DFT results

cinnabar (HgS) (P3221) | LDA | total energy per atom referenced to the zinc-blende (B3) structure: 9.72 meV/atom